Calculated properties

compound  system  method  remark  result
fluorine-functionalized amorphous SiO2 at a coverage of 4.1 F/nm²  reaction MoCl5 → MoCl4* + Cl*, 1.45 nm² of surface per supercell  r2SCAN+rVV10  this method missed its lab check on barriers; one patch of a glass that a learned potential made; the slab has a lower form  surface reaction barrier starting from the adsorbed state 2.69 eV; transition-state energy referenced to the reactants at infinite separation 2.02 eV
(2×1)-reconstructed Si(100) carrying one H on every dimer atom  etch step (*O)2(*SiH)SiF + HF(g) + H2O(g) → (*O)2SiF2 + *SiH2 + H2O(g) (HF breaking the Si-Si dimer bond, with H2O as the proton's relay; O inserted in two of its back bonds), periodic surface cell, 1.18 nm² in area  r2SCAN+rVV10  this method missed its lab check on barriers  E(TS) − E(adsorbed state) 1.20 eV; energy of the TS referenced to the separated reactants 0.32 eV; activation energy of the reverse reaction, measured from the adsorbed products 2.55 eV